With PBEsol, we obtain for W8Mo [I4/mmm] a density of electronic states g(E) within roughly 0.4 eV on either side of the Fermi level of 0.526 states/eV per atom.

With PBEsol, we obtain for a neutral Pd-on-Y antisite (next to 6 In, 1 Pd and 7 Rh) in Y2Rh3PdIn2 [P3m1] (32-atom cell, from the pure elements) an E_f of 2.54 eV.

Calculations on neutral Ta(Hf) in hexagonal HfTaB4 [No. 191] (54-atom cell, chemical potentials of the pure elements) with r²SCAN yield an E_f of 1.30 eV.

Calculations on a neutral O interstitial in FeBiO4 [Cmmm] (24-atom cell, from the pure elements) with OFR2 (remark: doubtful: it includes the strain energy of another functional's geometry) yield an E_f of -0.14 eV.

Calculations on cubic Mg6Si2N [No. 225] with AM05 yield a density of electronic states g(E) within roughly 0.4 eV on either side of the Fermi level of 0.347 states/eV per atom.

Calculations on monoclinic W4Mo3 (0 0 1) [No. 12] (5.2 Å thick) with BEEF-vdW (remark: doubtful: it includes the strain energy of another functional's geometry) yield a γ_surf of 3.86 J/m².

Calculations on neutral V(Te) in hexagonal Sc3Sb2Te [No. 194] (48-atom simulation cell) with r2SCAN+SOC yield a density of electronic states g(E) within roughly 0.4 eV on either side of the Fermi level of 0.437 states/eV per atom.

Calculations on tetragonal Zr2TaAu2 [No. 139] with HSE12 yield a theoretical bandgap energy of 0.00 eV.

Calculations on Cr(Lu) in M'-lutetium tantalate [No. 13] (sublattice concentration 1/4) with HSE06 yield a theoretical maximum bandgap in the neighbourhood of the Fermi energy of 4.581 eV, a theoretical HOMO-LUMO gap of 4.581 eV, a total spin magnetic moment of the cell of 3 μB and a largest local magnetic moment (spin contribution) of 2.874 μB.

With LDA, we obtain for monoclinic Cs2ZrCl4Br2 (0 0 1) [No. 12] (12.2 Å thick) a theoretical bandgap energy of 3.19 eV.

With SCAN+rVV10, we obtain for tetragonal MgMnTe2 [No. 115] (remark: not the ground state) a net magnetization of 1.25 μ_B/atom.

With PBEsol, we obtain for Mo(W) (next to 6 Si, 2 Ti and 4 W) in orthorhombic W2Ti3V3Si8 [No. 25] (sublattice concentration 1/4) a density of electronic states g(E) within roughly 0.4 eV on either side of the Fermi level of 0.580 states/eV per atom.